Calculated properties

At the DFT-HSE06 level, Bi3Hf4Sb5 in Fmm2 shows an energy of mixing from HfSb2 and HfBi2 in the P4/nmm structure of 3.890 meV/atom.
At the DFT (LDA) level, AlPt5 in P-62m shows a density of states within about 0.4 eV of the Fermi level of 0.959 states/eV per atom.
At the optB88-vdW level, K replacing Rb in tetragonal C2 Cu1 Rb1 in P4₂/mmc (1 in every 8 substituted) shows a theoretical widest gap near the Fermi level of 1.927 eV and a theoretical gap between filled and empty levels of 1.927 eV.
According to BEEF-vdW, the (001) surface of Nb2Co7 in C2/m (17.5 Å film) has a work function of 5.0 eV.
At the PBEsol+DMFT level, Al5NiTaTi in P4/mmm shows a largest lasting moment of a d shell in the paramagnet of 0.418 μB and a largest instantaneous moment of a d shell of 1.692 μB.
According to PBEsol+DMFT, the (100) surface of Ti8ZnSb2 in C2/m (13.5 Å film) has a largest lasting moment of a d shell in the paramagnet of 0.450 μB, a largest instantaneous moment of a d shell of 1.759 μB and a mass enhancement of the quasiparticles of 1.320.
According to DFT-HSE06, an AsB2P(110) slab in I-42d (6.6 Å slab) has a mean distance to the nearest neighbour of 1.941 Å, a distance between the film's outermost nuclei of 5.322 Å and a shortest distance between two atoms of 1.904 Å.
At the MS0 level, the (001) surface of gamma-MnO2 in C2/m (19.6 Å film) (remark: not the ground state) shows a largest spin moment on one atom of 2.749 μB.
At the DFT-r2SCAN level, Ag(Mg) in B8MgTa3 in P6/mmm (1/4 substitution) shows a density of states within about 0.4 eV of the Fermi level of 0.242 states/eV per atom.
According to PET-OMat-S (machine-learned potential), Al2Ru3Ti in P-3m1 has an elastic constant C44 of 88.44 GPa, a Poisson's ratio (Hill average) of 0.301, a longitudinal speed of sound in a polycrystal of 6.310 km/s, a transverse speed of sound in a polycrystal of 3.368 km/s and an elastic Debye temperature of 465.4 K.
According to DFT-HSE06, Cs2NiPo2 in Immm has a theoretical band gap of 1.2 eV.
At the DFT-PBEsol level, a neutral La interstitial in BaLaTi2O5 in P4/mmm (36-atom cell) shows a density of states within about 0.4 eV of the Fermi level of 0.377 states/eV per atom.
According to DFT-r2SCAN, Cu2HfS4Tl2 in C2/m has a lattice constant a of 13.83 Å, a lattice constant b of 3.759 Å, a lattice constant c of 7.691 Å, a density of 7.394 g/cm³, a mean distance to the nearest neighbour of 2.519 Å and a β of the conventional cell of 108.9 °.
At the r²SCAN-L level, V(Ru)[0] in CrMo2N4Ru in P3m1 (32-atom supercell, referenced to the pure elements) (remark: doubtful: it includes the strain energy of another functional's geometry) shows a formation energy of -2.5 eV.
According to DFT (LDA), Au(Cu) in Ag2CuSe4Sn in I-4 (1/4 substitution) has a density of states within about 0.4 eV of the Fermi level of 0.526 states/eV per atom.
At the DFT-PBEsol level, a neutral N vacancy in W2MoN3 in C2 (36-atom cell) shows a density of states within about 0.4 eV of the Fermi level of 0.477 states/eV per atom.
At the DFT-PBEsol level, Al(Si) in CoFe4IrSi2 in P-4m2 (1/8 substitution) shows a lattice constant a of 3.997 Å, a lattice constant c of 5.659 Å, a mean distance from the doped site to its 14 nearest neighbours of 2.627 Å and a change in volume per atom of 0.507 %.
According to DFT-r2SCAN, Zn(Ta) in wolframite-type InO4Ta (1/4 substitution) has a net spin moment of the cell of 3 μB and a largest spin moment on one atom of 0.822 μB.
At the DFT-r2SCAN level, Al3Ti2Zn3 in Pmmm shows a lattice constant a of 3.911 Å, a lattice constant b of 3.941 Å and a lattice constant c of 7.735 Å.
According to HISS, a pyrite LiO2(001) slab (12.0 Å slab) has a theoretical band gap of 0.0 eV.
At the DFT-PBEsol level, a MoNbTi(11-20) slab in P3m1 (11.2 Å slab) shows a surface energy of 2.4 J/m².
According to DFT-r2SCAN, Ta(Hf) (15-fold site) in Hf2Ni12P7 in P-6 (1/4 substitution) has a lattice constant a of 8.936 Å, a lattice constant c of 3.524 Å, a mean distance from the doped site to its 15 nearest neighbours of 2.839 Å and a change in volume per atom of -0.562 %.
At the DFT-PBEsol level, a 4H-CSi(10-10) slab (8.0 Å film with H-terminated surfaces) shows an electron affinity of 2.4 eV.
According to DFT-PBEsol, an ordered Ba0.5Sr0.5WO4(100) slab in I-4m2 (11.8 Å slab) has an electron affinity of 2.9 eV.
At the optB88-vdW level, Sn(Al) in AlCTi2 MAX phase in P63/mmc (doped with 5.56% tin) shows a density of states within about 0.4 eV of the Fermi level of 0.420 states/eV per atom.
According to DFT-PBEsol, Cd(Al) in AlB2BiO6 in C2 (1/4 substitution) has a theoretical widest gap near the Fermi level of 3.765 eV and a theoretical gap between filled and empty levels of 0.112 eV.
According to DFT-r2SCAN, an OSc6Zr2(100) slab in C2/m (17.4 Å slab) has a density of states within about 0.2 eV of the Fermi level of 1.132 states/eV per atom.
At the r²SCAN+SOC level, V(S)[0] in a sheet of CS2Ta2 (35 atoms per supercell) (remark: doubtful) shows a work function of 5.5 eV.
At the DFT-r2SCAN level, Pt(W)[0] in IrPtW2 in P4/mmm (36 atoms per supercell) shows a mean outward shift of the defect site's first shell of neighbours of 0.031 Å and a largest shift of a host atom of 0.042 Å.
As measured, Ca2Sb2O7 (Imma) has a band gap of 3.6 eV (powder). At the TASK level, Ca2Sb2O7 in Imma shows a theoretical widest gap near the Fermi level of 3.393 eV and a theoretical gap between filled and empty levels of 3.393 eV.
According to DFT-PBEsol, ordered Hf0.75Ti0.25O2 in Immm has a volume of 12 Å³ per atom.
According to DFT-r2SCAN, Te(Cl) in Br5ClCs2Ta in I4mm (1/4 substitution) has a substitution energy of 1.5 eV.